- CaPt6B2 in P6/mmm, (10-11) face, 7.2 Å film: DFT-r2SCAN vacuum work function 4.97 eV
- ScTiIrNi in F-43m, (110) face, 10.9 Å film: DFT-r2SCAN vacuum work function 3.86 eV